DFT results

Compound & Symmetry & Case & Functional & Remark & Surface energy per unit area [J/m²] \\
\hline
Co4Cu intermetallic & Immm & (0 0 1) surface, t_film = 18.2 Å & DFT-LDA & - & 3.20 \\
zirconium monosulfide (ZrS) & P63/mmc & (10-10) surface, t_film = 8.7 Å & DFT-LDA & doubtful: it includes the strain energy of another functional's geometry & 1.54 \\
B2NP & R3m & (11-20) surface, 5.8 Å film & DFT (PBEsol) & doubtful: it includes the strain energy of another functional's geometry & 0.21 \\
rock-salt lutetium monoselenide & - & (1 1 0) surface, t_film = 4.0 Å & PBE+D3 & - & 1.11 \\
alpha-HgNa & - & (0 0 1) surface, t_film = 10.7 Å & PBEsol+D3(BJ) & doubtful: it includes the strain energy of another functional's geometry & 0.65 \\
Zr2CN & R-3m & (11-20) surface, t_film = 4.9 Å & PET-OMat-S (machine-learned potential) & - & 2.95 \\
scandium sesquioxide (Sc2O3) & R-3c & (0001) surface, t_film = 9.6 Å & DFT (PBEsol) & doubtful: it includes the strain energy of another functional's geometry & 1.25 \\
GaAl2 intermetallic & Immm & (0 0 1) surface, t_film = 8.7 Å & PET-OMAD-S (machine-learned potential) & - & 1.04 \\
AlPb & C2/m & (100) surface, 5.3 Å film & BLYP & doubtful: it includes the strain energy of another functional's geometry & 0.08 \\
Ag3Sb (silver antimonide) & Pmmn & (1 0 0) surface, t_film = 7.4 Å & DFT (PBE) & - & 0.48 \\
InGaTe2 (indium gallium telluride) & R-3m & (11-20) surface, t_film = 6.4 Å & PET-OMat-S (machine-learned potential) & - & 0.22 \\
RuIr intermetallic & C2/m & (1 0 0) surface, t_film = 8.8 Å & revPBE & doubtful: it includes the strain energy of another functional's geometry & 2.32 \\
Fe5Co4Ni intermetallic & P4/mmm & (1 1 0) surface, t_film = 5.9 Å & DFT (PBEsol) & - & 2.55 \\
AgCu3O2 (silver copper oxide) & Cmce & (1 1 0) surface, t_film = 8.8 Å & PBEsol+U+D3 & doubtful: it includes the strain energy of another functional's geometry & 1.50 \\
TiPdSi2 (titanium palladium silicide) & P21/m & (0 1 0) surface, t_film = 5.3 Å & DFT-LDA & doubtful: it includes the strain energy of another functional's geometry & 1.78 \\
Ta2O5 & Cmmm & (010) surface, 6.6 Å film & MACE-MPA-0 (machine-learned potential) & - & 0.70 \\